First-principles data

According to HSE06, FeNiSi2Ti (I-4m2) has a computed band gap Eg of 0.00 eV.
According to r2SCAN, AlNiP (I4/mmm) has a heat of formation of -0.39 eV atom⁻¹.
At the MACE-MPA-0 (machine-learned potential) level, HfOZr2 (Cmmm) shows a shear modulus (VRH average) of 60.76 GPa, a Hill-averaged Young's modulus of 162.3 GPa, a Hill-averaged Poisson ratio of 0.336, a longitudinal sound velocity vl (polycrystalline) of 5.189 km/s, a transverse sound velocity vt of the polycrystalline aggregate of 2.580 km/s and a Debye temperature from elastic wave velocities of 334.3 K.
According to HSE06, Al2Ru5Ta2Ti (P4/mmm) has a heat of formation of -0.87 eV atom⁻¹.
At the r2SCAN+SOC level, Ga3LaPt (I4mm) shows a heat of formation of -0.91 eV atom⁻¹.
At the PET-OMat-S (machine-learned potential) level, Cd3Zn4S7 (R3m) shows a lowest optical phonon frequency at Γ (imaginary shown as negative) of 27.51 cm^-1, an average κL at room temperature of 7.646 W/m-K, a lattice thermal conductivity perpendicular to the c axis at room temperature of 7.749 W/m-K, a c-axis phonon thermal conductivity κph at room temperature of 7.439 W/m-K and an average lattice thermal conductivity of the isotopically pure crystal at room temperature of 7.924 W/m-K.
According to PBEsol, ordered W0.75Mo0.25Ge0.25Si1.75 (P4mm) has a mean atomic volume of 13.5 A^3/atom.
According to PBEsol, Ag2HfSe5Sr2 (C2/m) has a mean atomic volume of 24.3 A^3/atom.